binary-encounter-Bethe (BEB) theory on G0W0 levels//ωB97X-D3(BJ) gives gaseous PdCl2(cod) (name: dichloro(1,5-cyclooctadiene)palladium) (remark: not checked against measurements) a ⟨σ_ion v⟩ for Maxwellian electrons at kT_e = 2 eV of 1.1e-15 m³/s, a ⟨σ_ion v⟩ for Maxwellian electrons at kT_e = 3 eV of 8.4e-15 m³/s, a ⟨σ_ion v⟩ for Maxwellian electrons at kT_e = 5 eV of 5.1e-14 m³/s and a ⟨σ_ion v⟩ for Maxwellian electrons at kT_e = 10 eV of 2.5e-13 m³/s.